When the initial uptake of bis(ethylcyclopentadienyl)ruthenium after the inhibitor (dimethylamino)trimethylsilane (100 Pa; a layer with a one-molecule gap in each cell wherever it stays, which leaves SiOCH with none) on amorphous WO3 with 4.1 OH per nm² (a model of tungsten's native oxide) versus methylated amorphous SiO2 (a model of SiOCH), with 2.8 Si-CH3 and 1.4 OH per nm² (precursor at 10 Pa) is calculated with transition-state theory on rev-vdW-DF2//r²SCAN+rVV10 (no better than guessing on published processes) (remark: this method missed its lab check on sticking probabilities; first steps on ideal surfaces, not a film's selectivity; one patch of a glass that a learned potential made; the limits are for a further step that takes 1 s or no time; the slab may have a lower form; this approach missed its lab check on selectivity; uptake on SiOCH may be too high; uptake on oxidised W may be too low), the lower limit of log10 of the uptake rate on oxidised W over that on SiOCH (150 °C) is -11.8 and the upper limit of log10 of the uptake rate on oxidised W over that on SiOCH (150 °C) is -8.8.